Mn2Fe2PtNi11 (P2/m), Ru substituting for Fe, 1 in 4 by MACE-MPA-0 (machine-learned potential) => substitution energy E_sub 1.07 eV
tetragonal BaCuSeF (P4/nmm), Cl_F center, 1 out of 8 by DFT-PBEsol => substitution energy E_sub 2.92 eV
triclinic Ba2LaRuO6 (P-1), Rb_Ba center, 1 out of 6 by DFT-r2SCAN (remark: not the ground state) => substitution energy E_sub 3.80 eV
chalcopyrite CdGeAs2, Pb_Cd center, 1 out of 8 by DFT-PBEsol => substitution energy E_sub 1.23 eV